Computed values

Within r2SCAN+rVV10 on rescaled rev-vdW-DF2 geometries, the Si-terminated TaSi2(10-12) slab with Nb substituted at one Si site 1.9 Å below the surface (remark: the same calculation in rev-vdW-DF2 missed its lab check on pure metals) is found to have a substitution energy of Nb for Si relative to bulk Nb and bulk Si of 1.79 eV and a segregation energy E_seg with respect to the same type of site at a depth of 4.2 Å (negative if this site is favoured) of -0.11 eV. Within RPBE on r2SCAN geometries, Ge at an Hf site in a-Hf41Si11N48 (mean value over the sites sampled) (remark: not checked against measurements; a learned potential made the glass) is found to have a substitution energy with bulk Ge and bulk Hf as reference states of 3.37 eV. W in place of one Si atom 2.8 Å below the Si/Ti-terminated C54-TiSi2(131) surface (axes a < b < c) was studied in BEEF-vdW on rescaled rev-vdW-DF2 geometries (remark: the same calculation in rev-vdW-DF2 missed its lab check on pure metals), where its substitution energy of W for Si relative to bulk W and bulk Si equals 1.57 eV and its segregation energy E_seg with respect to the same type of site at a depth of 4.6 Å (negative if this site is favoured) equals -0.45 eV. Within r2SCAN, Nb at an Ti site in a-Ti35Al15N50 (mean value over the sites sampled) (remark: not checked against measurements; a learned potential made the glass) is found to have a substitution energy with bulk Nb and bulk Ti as reference states of 1.29 eV. Within rev-vdW-DF2, Mn in place of one Ru atom 4.4 Å below the Ru(10-11) surface (remark: this method missed its lab check on pure metals) is found to have a substitutional defect formation energy E_f (μ_Mn from the isolated atom, μ_Ru from the elemental solid) of -3.88 eV. Within rev-vdW-DF2, Ni in place of one Si atom in the top plane of the Mo/Si-terminated tetragonal MoSi2(110) surface (remark: this method missed its lab check on pure metals) is found to have a substitution energy relative to bulk Si and ferromagnetic bulk Ni of 0.18 eV and a segregation energy E_seg with respect to the same type of site at a depth of 4.5 Å (negative if this site is favoured) of -1.55 eV. Within rev-vdW-DF2, the Ru_Si defect 2.6 Å beneath the Si/Ti-terminated (0001) surface of Ti5Si3 (remark: this method missed its lab check on pure metals; run without spin, though it may be magnetic) is found to have a substitution energy of Ru for Si relative to bulk Ru and bulk Si of 1.31 eV. Within r2SCAN, K at an Ta site in a-TaB2 (mean value over the sites sampled) (remark: not checked against measurements; a learned potential made the glass) is found to have a substitution energy with bulk K and bulk Ta as reference states of 5.42 eV.